Crystal, Symmetry, Method, ΔEf [eV/atom]
MgSnO, C2/m, r2SCAN+rVV10, -1.94